Computed values

A hydrogen interstitial defect in rhombohedral magnesium orthotellurate (Mg$_{3}$TeO$_{6}$) (space group R$\bar{3}$) was studied in r2SCAN, against HSE06's band edges, where its defect's donor level, below the conduction-band bottom equals 1.53 eV, its defect's deepest level, from the nearer band edge equals 1.53 eV and its formation energy of interstitial H⁺ at the valence-band top equals -1.93 eV.
Within r2SCAN, against HSE06's band edges, Co on Ti's site in TiSnO4 (space group Cmmm) is found to have a defect's donor level, below the conduction-band bottom of 2.73 eV, a defect's acceptor level, above the valence-band top of 1.47 eV and a defect's deepest level, from the nearer band edge of 1.47 eV.
Within r2SCAN, against HSE06's band edges, selenium-site antimony in orthorhombic TeSeO$_{4}$ (space group Ima2) is found to have a defect's donor level, below the conduction-band bottom of 3.08 eV, a defect's acceptor level, above the valence-band top of 1.11 eV and a defect's deepest level, from the nearer band edge of 1.11 eV.
Within r2SCAN, against HSE06's band edges, selenium-site germanium in trigonal ordered Mg$_{0.5}$Zn$_{0.5}$Se$_{0.5}$S$_{0.5}$ (space group P3m1) is found to have a defect's donor level, below the conduction-band bottom of 2.12 eV, a defect's acceptor level, above the valence-band top of 1.66 eV and a defect's deepest level, from the nearer band edge of 1.42 eV.